First-principles data

Within r²SCAN with independent particles and HSE06's gap, where absorption reaches 1 per μm, GaAl2Sb3 (space group Cc) is found to have a threshold energy hν for an absorption coefficient of 1 per micron of 1.87 eV.
K$_{3}$As$_{4}$OBr$_{2}$Cl$_{4}$F$_{7}$ (space group P1) (gap: HSE06, wavelength: 589, thickness: 500) was studied in r²SCAN with independent particles and HSE06's gap, where absorption reaches 1 per μm, where its threshold energy hν for an absorption coefficient of 1 per micron equals 4.95 eV.
KUS$_{3}$ (space group P6$_{3}$/mmc) was studied in r²SCAN with independent particles and HSE06's gap, where absorption reaches 1 per μm, where its threshold energy hν for an absorption coefficient of 1 per micron equals 1.90 eV.
MgCd3Si4P8 (space group Cc) (gap: HSE06, wavelength: 589, thickness: 500) was studied in r²SCAN with independent particles and HSE06's gap, where absorption reaches 1 per μm (remark: by direct transitions alone, 0.46 eV above the indirect gap), where its threshold energy hν for an absorption coefficient of 1 per micron equals 2.86 eV.
BaNb$_{2}$O$_{4}$ (space group Pmmn) was studied in r²SCAN+rVV10 with independent particles and HSE06's gap, where absorption reaches 1 per μm, where its threshold energy hν for an absorption coefficient of 1 per micron equals 1.57 eV.
Within r²SCAN with independent particles and G0W0's gap, where absorption reaches 1 per μm, rutile-type ZrO$_{2}$ (remark: 0.71 eV above the gap) is found to have a threshold energy hν for an absorption coefficient of 1 per micron of 6.35 eV.
Within r²SCAN with independent particles and HSE06's gap, where absorption reaches 1 per μm, Cu$_{2}$CdSiSeS$_{3}$ (space group Cm) is found to have a threshold energy hν for an absorption coefficient of 1 per micron of 2.22 eV.
Within r²SCAN+rVV10 with independent particles and HSE06's gap, where absorption reaches 1 per μm, Ga5As5H5IBr4 (space group Cm) (remark: 0.33 eV above the gap) is found to have a threshold energy hν for an absorption coefficient of 1 per micron of 1.89 eV.
Within r²SCAN with independent particles and HSE06's gap, where absorption reaches 1 per μm, K3LiCuSiAs3 (space group P21/m) (remark: by direct transitions alone, 0.71 eV above the indirect gap) is found to have a threshold energy hν for an absorption coefficient of 1 per micron of 1.74 eV.
BaIn$_{2}$O$_{4}$ (space group P2$_{1}$/c) was studied in r²SCAN+rVV10 with independent particles and HSE06's gap, where absorption reaches 1 per μm (remark: 0.46 eV above the gap), where its threshold energy hν for an absorption coefficient of 1 per micron equals 3.20 eV.
Within r²SCAN+rVV10 with independent particles and HSE06's gap, where absorption reaches 1 per μm, Cs6Cd6Te11 (space group P1) (gap: HSE06, wavelength: 589, thickness: 500) is found to have a threshold energy hν for an absorption coefficient of 1 per micron of 1.29 eV.
DyWN$_{3}$ (space group Pna2$_{1}$) was studied in r²SCAN with independent particles and G0W0's gap, where absorption reaches 1 per μm (remark: by direct transitions alone, 0.20 eV above the indirect gap), where its threshold energy hν for an absorption coefficient of 1 per micron equals 2.15 eV.
Within an independent-particle absorption spectrum (r²SCAN+rVV10, shifted to HSE06's gap), BaGa4Te7 (space group Pmn21) is found to have a threshold energy hν for an absorption coefficient of 1 per micron of 1.91 eV, a Δn(ω→0) in the IPA of 0.179, a difference in optical absorption threshold between polarizations of 0.33 eV, an index of refraction n(λ → ∞) at the independent-particle level of 2.94, an electronic contribution to the relative permittivity at the independent-particle level of 8.65 and a photovoltaic efficiency limit for an absorber thickness of 50 nm of 11.2 %.
Within r²SCAN with independent particles and G0W0's gap, where absorption reaches 1 per μm, LiCa$_{5}$Mg$_{9}$P$_{9}$S (space group P3m1) (gap: G0W0, wavelength: 589, thickness: 500) (remark: by direct transitions alone, 1.88 eV above the indirect gap) is found to have a threshold energy hν for an absorption coefficient of 1 per micron of 3.69 eV.
Si$_{2}$As$_{11}$ (space group P2/m) (gap: HSE06, wavelength: 589, thickness: 500) was studied in r²SCAN with independent particles and HSE06's gap, where absorption reaches 1 per μm, where its threshold energy hν for an absorption coefficient of 1 per micron equals 0.81 eV.
Within r²SCAN+U with independent particles and r²SCAN+U's gap, where absorption reaches 1 per μm, V2O3 (space group C2/c) (remark: by direct transitions alone, 0.10 eV above the indirect gap) is found to have a threshold energy hν for an absorption coefficient of 1 per micron of 0.87 eV.